Q: What does HSE06, as a correction to r2SCAN+rVV10 give for a (110) slab of Ta2Ni3Se8 (space group Pbam)?
A: The HSE06 ionization potential is 5.53 eV and the depth of the HSE06 conduction band minimum below the vacuum level is 4.78 eV.

Q: What does r2SCAN+rVV10 give for a (100) slab of CsEuAsS3 (space group P2_1/c)?
A: The E_surf is 0.3 J/m².

Task: estimate the HSE result for CsLiSe (space group P4/nmm).
Answer: calculated bandgap energy 3.4 eV

Task: estimate the G0W0 with spin-orbit coupling result for Mg3Hg2Se5 (space group I-4m2).
Answer: calculated bandgap energy 1.6 eV

Q: What does r²SCAN give for Pd48AsP15 (space group Cm)?
A: The bulk elastic modulus is 154 GPa.

Q: What does G0W0 from r2SCAN (with r2SCAN's spin-orbit coupling added) give for InAl3As4 (space group P-43m)?
A: The calculated G0W0+SOC direct band gap is 2.35 eV and the calculated difference between the direct and fundamental band gaps (G0W0+SOC) is 0.00 eV.

Task: estimate the r²SCAN result for a (301) slab of Ta4Nb4Mo (space group I4/mmm).
Answer: E_surf 2.5 J/m²

Q: What does the study of doping limits (r2SCAN, against HSE06's band edges) give for CdZnGe2As4 (space group I-4)?
A: The upper limit of the Fermi level under n-type doping, measured down from the CBM is -0.24 eV, the p-type pinning level E_pin − E_VBM is -0.11 eV and the doping limit (lesser of n-type and p-type) is -0.24 eV.

Q: What does r2SCAN+rVV10, against HSE06's band edges give for the H interstitial in Cu2HfTe3 (space group C2/m)?
A: The deepest defect level measured from the nearest band edge is 0.13 eV, the depth of the donor charge transition level from the CBM is 0.46 eV, the acceptor ionization energy is 0.13 eV and the formation energy of H_i⁺ at the VBM is 1.66 eV.

Task: estimate the r2SCAN+rVV10 result for NaCd2InTe4 (space group I-42m).
Answer: E_f -0.6 eV/atom

Q: What does r²SCAN give for TlCu4Se3 (space group P4/mmm)?
A: The magnetization M is 0.0 μB per atom.

Q: What does r2SCAN+rVV10 give for cubic double perovskite Ba2ScTaO6?
A: The magnetization M is 0.0 μB per atom.

Q: What does r²SCAN give for Fe2Si (space group P-3m1)?
A: The E_f is -0.2 eV/atom.
Measurements on Fe2Si (phase not stated) find a formation enthalpy of -77.9 kJ/mol, or -0.269 eV/atom.

Task: estimate the r²SCAN result for the (111) surface of Au (space group Fm-3m).
Answer: H adsorption energy (r2SCAN) 0.14 eV, Cl adsorption energy (r2SCAN) -0.18 eV and hydrogen adsorption energy minus chlorine adsorption energy with the r2SCAN meta-GGA functional 0.32 eV

Task: estimate the HSE result for Li2Sn2Se3 (space group C2/m).
Answer: calculated bandgap energy 0.5 eV

Q: What does HSE give for Hg2BeTe3 (space group Imm2)?
A: The calculated lowest direct bandgap is 0.99 eV and the calculated E_g^SOC is 0.75 eV.